Calculated properties

formula & method & remark & log10 of an upper bound on the rate constant in s⁻¹ at 300 °C, in 100 Pa of N₂ \\
\hline
gas-phase reaction MoBr4 → MoBr3 + Br & a collision-limit estimate on ωB97M-V//PBE0-D3(BJ) with Lindemann falloff & not checked against measurements & -7.7 \\
the gas-phase reaction Al(C2H5)Cl2 → Al(C2H5)Cl + Cl & a collision-limit estimate on CCSD(T)//PBE0-D3(BJ) with Lindemann falloff & not checked against measurements & -27.8 \\